DFT results

With LDA, we obtain for a neutral Ge-on-Sn antisite in SnGeSe4 (space group P-3m1) (36-atom cell, from the pure elements) a defect formation energy of 0.55 eV.
Calculations on TiHfGe2Si2 (space group C2) with PET-MAD-S 1.6 (machine-learned potential) yield an energy of formation of -0.42 eV/atom.